First-principles data

RPBE//rev-vdW-DF2 run on CN on Ti5Si3(0001) with mixed Si/Ti termination, supercell area of 1.44 nm² (remark: not checked against measurements; the surface itself rearranges; at best metastable in rev-vdW-DF2; lies above a mixture of thinner and denser layers in rev-vdW-DF2; its magnetic state may differ from rev-vdW-DF2's) finished: average formation energy per adsorbate at a coverage of 10.4 nm⁻², relative to gas-phase CH4, NH3 and H2 = 2.83 eV
r2SCAN+rVV10//rev-vdW-DF2 run on adlayer of bromine atoms on the Si/Ti-terminated (131) facet of TiSi2 in the C54 structure (unit cell with a < b < c), supercell area of 1.11 nm² (remark: not checked against measurements) finished: ΔEf per adsorbate at 8.1 nm^-2 vs. Br2(g), mean = -1.96 eV, ΔEf per adsorbate at 9.0 nm^-2 vs. Br2(g), mean = -1.77 eV